Crystal  Space group  Theory  Remark  net magnetic moment μ [Bohr magnetons per atom]
trigonal As2Be2Yb  #164  r2SCAN  -  0.00
KAuPb  P63/mmc  HSE06  -  0.00
orthorhombic CsKSe  #62  HSE06  -  0.00
tetragonal Cl5K4Rb  #87  r2SCAN+rVV10  -  0.00
orthorhombic MoNi2P4W  #59  r2SCAN  -  0.00
MoCoB  Pnma  r2SCAN  -  0.00
trigonal NaRhSe2  #164  r2SCAN  -  0.00
PbCu2S2  P-3m1  r2SCAN+rVV10  -  0.00
cubic Co4FeZr3  #229  r2SCAN  -  0.97
Fe5RhN4  P-4m2  r2SCAN  -  0.37
monoclinic Ir3S4Sb  #9  r2SCAN+rVV10  -  0.00
orthorhombic F4Fe2O  #38  r2SCAN+U  -  0.00
NdZn3P3  P63/mmc  PBE  4f moments left out  0.00
tetragonal CrFFr3O4  #140  r2SCAN  -  0.00
orthorhombic Ca2PtSi  #38  PBE  -  0.00
Hf2Co2SbAs  I-42d  r2SCAN  -  0.00